Within r2SCAN, tantalum cobalt antimonide (Ta$_{6}$CoSb) (No. 200) is found to have an average volume per atom of 17.4 Å³ per atom.